Calculated properties

transition-state theory on rev-vdW-DF2//r2SCAN+rVV10 gives tetrakis(dimethylamido)hafnium adsorbed on a full inhibitor layer of benzotriazole (bound by benzotriazole + NH2* → C6H4N3* + NH3; 3.4 per nm²), less one molecule per cell, on a-Si3N4 with 4.3 NH2/nm² and 4.3 NH/nm² (in-plane cell area 1.16 nm², pressure of the gas 10 Pa) (remark: not checked against measurements; one patch of a glass that a learned potential made; the slab has a lower form; with estimated vibrations) a log₁₀ of the equilibrium fractional surface coverage of the undissociated molecule at 250 °C, reactions excluded of -7.6.
transition-state theory on optB88-vdW//r2SCAN+rVV10 gives the reaction HfCp(NMe2)3 → C11H22HfN3* + H* (by C-H scission; HfCp(NMe2)3 = (cyclopentadienyl)tris(dimethylamido)hafnium) at a full inhibitor layer of butanal (bound by butanal → C4H7O* + ½ H2; 3.8 per nm²) on bare Ru(0001) (1.57 nm² cell, gas at 10 Pa) (remark: not checked against measurements; a product has no bond to the surface, and might desorb; an unconfirmed saddle; with estimated vibrations) a log10 of the rate constant of the reverse reaction in s⁻¹ at 250 °C of 7.1.
r2SCAN on HSE06 geometries gives the complex formed by a Si vacancy and interstitial H in 4H-SiC (4H polytype, charge -1, spin 1, on the hexagonal site of Si, about C3v symmetry, nucleus: Si with 4 C at 1.83 to 1.90 Å, 1.83 Å from the atom with the most spin, mean of 3 alike) (remark: the isotropic part lacks core polarization) a Fermi-contact hyperfine coupling a for silicon-29 of 12.2 MHz and a ²⁹Si anisotropic HFCC A_aniso (A∥ = A_iso + 2A_aniso) of 0.08 MHz.
rev-vdW-DF2 predicts that CHC/Mo5Si3(110) adlayer system with Si termination (1.01 nm² of surface per periodic cell) (remark: the surface itself rearranges) has a work function of the adsorbate-covered surface at 7.0 per nm² of 3.94 eV, an average Bader charge per adsorbate at a coverage of 7.0 nm⁻² of -1.46 e, a work function of the adsorbate-covered surface at 8.0 per nm² of 3.76 eV, an average Bader charge per adsorbate at a coverage of 8.0 nm⁻² of -1.38 e, a work function of the adsorbate-covered surface at 9.0 per nm² of 3.62 eV and an average Bader charge per adsorbate at a coverage of 9.0 nm⁻² of -1.18 e.
DFT-LDA gives monolayer NbOCl2 (NbOI2 type) (at +2% strain along the halogen-bridged axis with the other axis held, uniform polarization reversal at fixed lattice) (remark: not checked against measurements) a switching barrier of 1.82 meV per 8-atom cell.
HSE gives interstitial Pd in A-La2O3 (remark: a lower state may be missing; this method missed its lab check on levels) an E_ZPL (electron capture, initial charge +1) of 2.69 eV, an E_rel (e⁻ capture at q = +1) of 1.40 eV, an emission maximum assuming radiative electron capture by a center of charge +1 of 1.28 eV and a PL band width W(300 K) for electron capture by the +1 state of 0.72 eV.
optB88-vdW//rev-vdW-DF2 gives the elementary step C2H6* → C2H5* + H* on the Si-terminated (210) surface of TiSi (cell with b < c < a) (remark: not checked against measurements) a ΔrE for separately adsorbed species of 0.51 eV.
ωB97X-D3(BJ) predicts that the reactant complex (RC) for the abstraction TaF5(g) + SiCl3(g) → TaF4(g) + SiCl3F(g) (doublet state) has a S_rel (298 K, 1 bar, separated reactants as zero) of -150.0 J/(mol K), a length of the extra tantalum-chlorine bond connecting the two reaction partners of 2.74 Å, a MBO(Ta–Cl) for the additional bond between reactants 1 and 2 of 0.30, a q_Hirshfeld (first reactant fragment) of -0.20 e and a spin density summed over the first reactant's atoms of 0.03.
HSE06 on r2SCAN geometries predicts that an O atom (bonded to 4 Ga; to 3 Ga without the defect; 3.41 Å from the defect) at an O vacancy holding one H (charge -1; as H on metal; the missing O was bonded to 3 Ga; nearest metals Ga at 1.5 Å, Ga at 1.7 Å, Ga at 1.9 Å, Ga at 3.3 Å and Ga at 3.5 Å) in a-GaZnO (Ga:Zn = 5:1) (remark: such values missed their lab check; a learned potential made the glass; metals trap two of the electrons, and in HSE06 such forms are almost never as stable as charge +1) has a nuclear quadrupole coupling constant C_Q of ¹⁷O of -1.80 MHz.
HISS gives interstitial H in a-InGaZnO4 at a reduced density of 4.75 g/cm³ (N = 168 atoms, sample 6, EF − E_CBM = 0, with respect to ½H2) (remark: a learned potential made the glass; not checked against measurements) a lowest defect formation energy over all sites, charge state +1 of -0.76 eV and a defect formation energy at the lowest-energy site (q = -1, only the hydride counted for q = -1) of -0.19 eV.
r2SCAN-D4/SMD//B3LYP-D4 predicts that the aqueous cleavage of the Si-N bond of Si(SiH3)(NH2)2-NHSiH3 (a cluster model of silicon-rich nitride) by H3PO4 (plus 3 explicit H2O, etchant conc. 1 M, proceeding associatively) (remark: this method missed its lab check; no saddle was found, so a constrained structure stands in for it) has a G(TS1) − G(separated reactants) for Si–O bond formation with H transfer at 25 °C of 14.3 kJ mol⁻¹ and a relative Gibbs energy of TS4 (Si-N bond breaking, 25 °C, separated reactants set to zero) of -30.3 kJ mol⁻¹.
r2SCAN on r2SCAN+rVV10 geometries predicts that a surface Si atom (bonded to 3 Si, and to Si of the adsorbate; 0.3 Å below the adsorbate-free surface's top heavy atom) beside reacted SiH2Cl2 (split into ClH2Si (on Si) and Cl (on Si)) on bare Si(100), with buckled dimers (p(2×2)) (coverage 0.85 per nm²) (remark: other products may be lower) has a Bader effective charge of silicon in the ground state of 0.14 e and a Si Bader charge (core-hole state, incl. hole charge) of -1.49 e.
r²SCAN predicts that Cd on Al's site in wurtzite AlN (P63mc) (charge -1) has an on-site force constant of Cd along the softest direction of 13.9 eV/Å², a Cd self-force constant in the principal direction of intermediate stiffness of 14.2 eV/Å² and an on-site IFC of Cd (stiffest axis) of 14.2 eV/Å².
rev-vdW-DF2 gives Ni(CH2CHCH2)* ⟶ Ni(CH2CCH2)* + H* at the Ni-terminated (100) facet of δ-phase Ni2Si (lattice constants b < a < c) (remark: the barrier may be too low, as DFT didn't follow the whole path) a transition-state C–H bond length for the bond being broken of 2.46 Å, a ν_imag of the transition state (magnitude, slab frozen) of 270 cm-1, a net Bader charge on the adsorbate in the activated complex of -0.45 e and a ZPVE correction to the forward barrier height of -0.17 eV.
optB86b-vdW on r2SCAN geometries gives Ni on Ti's site in TiB2 (P6/mmm) (remark: not checked against measurements; may not be converged with the cell's size) a defect formation energy of dissolved Ni, chemical potentials fixed by bulk Ni and bulk Ti of 4.58 eV.
PBEsol on r2SCAN+rVV10 geometries predicts that an anatase TiO2 supercell of 16 formula units with 1 Sr substituting for Ti and 2 F for O (minimum-energy configuration among those examined, no residual stress, sp. gr. P-4m2, anatase parent-cell axes (a ≤ b)) (remark: not checked against measurements) has an average Born effective charge of O along the a axis of -3.09 e, a mean oxygen dynamical effective charge along the b axis of -3.09 e, a Born effective charge along c averaged over all O ions of -2.84 e, an average Born effective charge of F along the a axis of -2.20 e, a mean fluorine dynamical effective charge along the b axis of -2.20 e and a Born effective charge along c averaged over all F ions of -0.87 e.